First-principles data

1. W3MoSe3Te5 (space group Cm), Ta substituting for W (site 2 of 3), 1 in 6: PBEsol (remark: doubtful) total magnetic moment per cell 0.000 Bohr magnetons, maximum spin magnetic moment on a single atom 0.000 Bohr magnetons
2. scheelite-type LuVO4 (space group I41/a), Pb substituting for V, 1 in 4: r²SCAN total magnetic moment per cell 1 Bohr magnetons, maximum spin magnetic moment on a single atom 0.188 Bohr magnetons
3. ScAl5N6 (space group P3m1), neutral N interstitial, 48-atom cell: r²SCAN total magnetic moment per cell 1 Bohr magnetons, maximum spin magnetic moment on a single atom 0.288 Bohr magnetons
4. rubidium copper trichloride (space group I4/mmm), neutral Cl antisite on the Cu site (Cl(Cu)) (4-fold site), cell size N_atoms = 30: PBEsol (remark: doubtful) total magnetic moment per cell 0.260 Bohr magnetons, maximum spin magnetic moment on a single atom 0.040 Bohr magnetons